Simulation summary

Ni3Al2Sn [P-3m1]; DFT-HSE06; near-Fermi-level density of states (DOS, window half-width ≈ 0.2 eV): 0.221 states/eV per atom; arithmetic mean of the Voigt and Reuss shear moduli: 57.40 GPa; polycrystalline Young's modulus (Hill): 153.9 GPa; c11: 260.3 GPa; c12: 113.5 GPa; c13: 113.7 GPa
Rb2HfCl4Br2 [I4/m]; DFT-r2SCAN; static k value: 6.4
nickel indium tin selenide Ni3InSnSe2 [R-3m]; DFT (LDA); near-Fermi-level density of states (DOS, window half-width ≈ 0.2 eV): 0.510 states/eV per atom
Y6O [P-31m]; SevenNet-l3i5 (machine-learned potential) (remark: without LO-TO splitting); highest-frequency Γ mode without LO–TO splitting: 384 cm⁻¹
MgSiO3 post-perovskite; TPSSh; theoretical energy band gap: 6.23 eV [expt.: MgSiO3 (enstatite, Pbca): band gap 8.8 eV (300 K, normal-incidence specular reflectance)]
indium gallium aluminum arsenide InGa2AlAs4 [Amm2], [100] axis strained uniaxially by -2%; DFT-r2SCAN (remark: without LO-TO splitting); highest-frequency Γ mode without LO–TO splitting: 358 cm⁻¹
Cd2SbAsS4Br2 [Cm]; DFT-r2SCAN; mass per unit volume: 4.753 g/cm3; average nearest-neighbor distance ⟨d_NN⟩: 2.535 angstrom; unit-cell parameter a: 13.08 angstrom; lattice parameter b: 3.859 angstrom; cell parameter along the c axis: 9.825 angstrom; lattice angle β of the conventional cell: 91.86 degrees
BaSrMoWO8 [I-4m2]; DFT-PBEsol; Debye temperature Θ_D from the average sound velocity: 253.8 K